hexagonal titanium disilicide (P6<sub>2</sub>22, hexagonal), (0001) slab, C40 structure, 19.7 Å slab, relaxed in the 1×1 cell, cut between atomic planes 2.19 Å apart, with Ti and Si outermost on both sides, for the Si atom 2.22 Å below the outermost atom
functional: DFT-r2SCAN
outward displacement from the ideal bulk position: -0.02 angstrom
lateral displacement relative to the bulk-terminated position: 0.03 angstrom
q<sub>Bader</sub>: -0.59 e
closest Si–Si separation: 2.527 angstrom